{"formula": "ordered In0.625Ga0.25Al0.125N", "sg": "P3m1, no. 156", "case": "C(N) center (site 2 of 8), site fraction 1/24", "xc": "r2SCAN meta-GGA", "substitution energy E_sub [eV]": 3.16}
{"formula": "ordered Ga0.625Al0.375Sb", "sg": "Cmm2, no. 35", "case": "As(Sb) center (next to 3 Al and 1 Ga), site fraction 1/16", "xc": "DFT (PBEsol)", "substitution energy E_sub [eV]": -0.41}
{"formula": "RaHN", "sg": "I4mm, no. 107", "case": "O(N) center, site fraction 1/8", "xc": "SCAN+rVV10", "remark": "doubtful: it includes the strain energy of another functional's geometry", "substitution energy E_sub [eV]": -2.12}
{"formula": "Cu2YMg", "sg": "Fm-3m, no. 225", "case": "Ti(Y) center, site fraction 1/8", "xc": "HSE06 hybrid DFT", "substitution energy E_sub [eV]": 0.59}
{"formula": "α-molybdenum diboride", "sg": "P6/mmm, no. 191", "case": "Sc(Mo) center, site fraction 1/8", "xc": "DFT-LDA", "remark": "doubtful: it includes the strain energy of another functional's geometry", "substitution energy E_sub [eV]": -3.01}
{"formula": "InZnGeAs3", "sg": "Cm, no. 8", "case": "Cu(Zn) center, site fraction 1/6", "xc": "r2SCAN+SOC", "remark": "doubtful: it includes the strain energy of another functional's geometry", "substitution energy E_sub [eV]": 0.97}
{"formula": "Ge3Si2C", "sg": "P3m1, no. 156", "case": "Al(Si) center (site 1 of 2), site fraction 1/18", "xc": "HSE06 hybrid DFT", "remark": "doubtful: it includes the strain energy of another functional's geometry", "substitution energy E_sub [eV]": 0.61}
{"formula": "L12 TiCo3", "sg": "Pm-3m", "case": "Li substituting for Co, 1 in 24", "xc": "SevenNet-0 (machine-learned potential)", "substitution energy E_sub [eV]": 0.60}
{"formula": "hexagonal GeSb4Te7", "sg": "P-3m1", "case": "Pd substituting for Ge, 1 in 4", "xc": "PET-MAD-S 1.6 (machine-learned potential)", "remark": "doubtful: it includes the strain energy of another functional's geometry", "substitution energy E_sub [eV]": -0.12}
{"formula": "AuBa2", "sg": "I4/mmm, no. 139", "case": "Sr(Ba) center, site fraction 1/18", "xc": "HSE06 hybrid DFT", "substitution energy E_sub [eV]": 0.05}
{"formula": "Cu3La2Ca", "sg": "P4/mmm, no. 123", "case": "Hf(La) center, site fraction 1/8", "xc": "MACE-MPA-0 (machine-learned potential)", "substitution energy E_sub [eV]": 0.33}
{"formula": "Nb2Ge", "sg": "I4/mcm, no. 140", "case": "Ti(Nb) center, site fraction 1/16", "xc": "HSE06 hybrid DFT", "substitution energy E_sub [eV]": -0.30}
{"formula": "SnAg2BeS4", "sg": "I-42m, no. 121", "case": "Bi(Sn) center, site fraction 1/4", "xc": "optB88-vdW", "remark": "doubtful: it includes the strain energy of another functional's geometry", "substitution energy E_sub [eV]": 1.06}
{"formula": "Mn4WNb", "sg": "F-43m, no. 216", "case": "Mo(W) center, site fraction 1/4", "xc": "DFT-LDA", "remark": "doubtful: it includes the strain energy of another functional's geometry", "substitution energy E_sub [eV]": 0.04}
{"formula": "In7As6Sb", "sg": "P1, no. 1", "case": "Sn(As) center (site 5 of 6), site fraction 1/12", "xc": "r2SCAN+D3(BJ)+SOC", "remark": "doubtful: it includes the strain energy of another functional's geometry", "substitution energy E_sub [eV]": 1.44}
{"formula": "AgSrBaSb", "sg": "F-43m, no. 216", "case": "Ge(Sb) center, site fraction 1/8", "xc": "PET-MAD-S 1.6 (machine-learned potential)", "substitution energy E_sub [eV]": 1.35}
{"formula": "PtY4Se2S", "sg": "P2/m, no. 10", "case": "La(Y) center (next to 2 Pt, 1 S and 3 Se), site fraction 1/16", "xc": "HSE06 hybrid DFT", "substitution energy E_sub [eV]": -0.11}
{"formula": "LaPt4Ag", "sg": "F-43m", "case": "Cu substituting for Pt, 1 in 16", "xc": "r2SCAN meta-GGA", "remark": "doubtful", "substitution energy E_sub [eV]": 0.64}
{"formula": "BaHBr2", "sg": "P2/m, no. 10", "case": "K(Ba) center (10-fold site), site fraction 1/8", "xc": "DFT (PBEsol)", "substitution energy E_sub [eV]": 4.18}
{"formula": "Al4IrCaSi2", "sg": "P4/mmm, no. 123", "case": "Ni(Si) center, site fraction 1/8", "xc": "PET-OMat-S (machine-learned potential)", "substitution energy E_sub [eV]": -0.54}
{"formula": "Au2MgSrGe2", "sg": "C2/m, no. 12", "case": "Cu(Au) center, site fraction 1/8", "xc": "r2SCAN meta-GGA", "remark": "doubtful", "substitution energy E_sub [eV]": 0.57}
{"formula": "Ga2ZnCo3", "sg": "P4/mmm, no. 123", "case": "Fe(Co) center (next to 8 Ga), site fraction 1/12", "xc": "r2SCAN meta-GGA", "remark": "doubtful: it includes the strain energy of another functional's geometry", "substitution energy E_sub [eV]": 0.75}
{"formula": "P2Se", "sg": "P21/m", "case": "Pb substituting for P (next to 3 P), 1 in 16", "xc": "rVV10", "substitution energy E_sub [eV]": 0.54}
{"formula": "GaRu2Y5", "sg": "Fmmm, no. 69", "case": "Zn(Ga) center, site fraction 1/4", "xc": "r2SCAN meta-GGA", "substitution energy E_sub [eV]": 0.70}